At the r2SCAN meta-GGA level, LaCuAl5 (space group P4/mmm) shows an energy of formation of -0.22 eV/atom.
At the PET-OMat-S (machine-learned potential) level, Ge2MgPb2S5 (space group R3m) shows an energy of formation of -0.55 eV/atom.
According to MS-PBEl, Ga2MnNi3 (space group P-3m1) (remark: doubtful: it includes the strain energy of another functional's geometry) has an energy of formation of -0.40 eV/atom.
According to r2SCAN meta-GGA, HgZn2In2O6 (space group R3m) has an energy of formation of -1.39 eV/atom.
According to MS0, BaGe2PdSi (space group I4mm) has an energy of formation of -0.54 eV/atom.
At the HSE06 hybrid DFT level, Mg6SSe4Te (space group Cm) (remark: doubtful: it includes the strain energy of another functional's geometry) shows an energy of formation of -1.36 eV/atom.
According to DFT-LDA, CNTaW (space group Pm) (remark: doubtful: it includes the strain energy of another functional's geometry) has an energy of formation of -0.83 eV/atom.
At the GGA-PBEsol level, Al3BP4 (space group R3m) shows an energy of formation of -0.34 eV/atom.
According to GGA-PBEsol, Cu3NiY4 (space group P4/mmm) has an energy of formation of -0.25 eV/atom.
At the r2SCAN meta-GGA level, ScAgS2 (space group C2) shows an energy of formation of -1.46 eV/atom.
According to r2SCAN meta-GGA, HgS4Se2Zn5 (space group P3m1) has an energy of formation of -0.80 eV/atom.
According to TM, Au5AgAl (space group P4/mmm) (remark: doubtful: it includes the strain energy of another functional's geometry) has an energy of formation of -0.09 eV/atom.
According to SevenNet-0+D3(BJ) (machine-learned potential), BaO6SSe (space group R3) has an energy of formation of -1.51 eV/atom.
At the DFT-LDA level, Hf3NbRh2 (space group P4/mmm) (remark: doubtful: it includes the strain energy of another functional's geometry) shows an energy of formation of -0.61 eV/atom.
At the r2SCAN+rVV10 level, ordered PbSe0.75Te0.25 (space group R-3m) shows an energy of formation of -0.63 eV/atom.
At the SCAN level, Al6As4GaP3 (space group R3m) (remark: doubtful: it includes the strain energy of another functional's geometry) shows an energy of formation of -0.62 eV/atom.
According to r2SCAN+D4, Mg3CdB8 (space group P6/mmm) (remark: doubtful: it includes the strain energy of another functional's geometry) has an energy of formation of -0.02 eV/atom.
At the r2SCAN-L level, Au2Nb2W (space group I4/mmm) shows an energy of formation of -0.09 eV/atom.
According to optB86b-vdW, OY3 (space group P6322) (remark: doubtful: it includes the strain energy of another functional's geometry) has an energy of formation of -1.53 eV/atom.
According to DFT-LDA, C2Co4LaNi2Sc (space group I4/mmm) has an energy of formation of -0.12 eV/atom.
At the MACE-MPA-0 (machine-learned potential) level, In3Al2P2As3 (space group Imm2) shows an energy of formation of -0.33 eV/atom.
According to HSE06 hybrid DFT, As4In2Sr3 (space group C2/m) has an energy of formation of -0.94 eV/atom.
At the SCAN level, PbGe3 (space group I-42d) shows an energy of formation of 0.13 eV/atom.
According to MACE-MPA-0 (machine-learned potential), SiZrCN (space group R3m) has an energy of formation of -0.43 eV/atom.
At the r2SCAN+D3(BJ)-ATM level, HfO4Zn2 (space group Cmmm) shows an energy of formation of -2.48 eV/atom.
At the PET-OMat-S (machine-learned potential) level, AgAuSc (space group I4mm) shows an energy of formation of -0.60 eV/atom.
At the GGA-PBEsol level, BeHg4SSe4 (space group R3m) shows an energy of formation of -0.25 eV/atom.
According to r2SCAN meta-GGA, Al2CaMg2N4 (space group Cm) has an energy of formation of -1.28 eV/atom.
At the SevenNet-0 (machine-learned potential) level, Co5Ta3 (space group Cmmm) (remark: doubtful: it relaxed to a cell whose proportions differ from the given one's by over 8%) shows an energy of formation of -0.20 eV/atom.
According to HSE06 hybrid DFT, Ag4Cl5Li (space group I4/m) has an energy of formation of -0.85 eV/atom.
According to optPBE-vdW, Ag2S3SeSiSr (space group P1) has an energy of formation of -0.93 eV/atom.
At the rMS-RPBEl level, TaNi (space group P4/mmm) shows an energy of formation of -0.16 eV/atom.